Simulation summary

| formula | system | method | remark | formation energy for E_F in the middle of the band gap [eV] | stable charge state q at midgap E_F [e] |
|---|---|---|---|---|---|
| cubic zinc sulphide | Pb_{Zn}, chemical potentials referenced to the elemental phases | rev-vdW-DF2 with HSE06 band edges | not checked against measurements | 2.20 | 0.00 |